When an O atom (bonded to 1 Ga and 3 Zn; 3.23 Å from the defect) at an O vacancy (charge +2; the missing O was bonded to 2 In and 2 Zn; nearest metals In at 2.2 Å, In at 2.4 Å, Zn at 2.7 Å, Zn at 2.9 Å and Zn at 3.1 Å) in amorphous InGaZnO4 (cooled at 270 K/ps) is calculated with DFT-r2SCAN (remark: such values missed their lab check; a learned potential made the glass), the electric quadrupole coupling constant C_Q of the O-17 nucleus is 2.68 MHz and the asymmetry η_Q of the quadrupole coupling tensor is 0.68.